Cs3PaSn2S6 (C2/m) was studied in r2SCAN+rVV10, where its mean Bader atomic volume of cesium equals 36.4 Å^3, its mean Bader atomic volume of protactinium equals 19.2 Å^3, its mean Bader atomic volume of tin equals 23.5 Å^3 and its mean Bader atomic volume of sulfur equals 31.1 Å^3.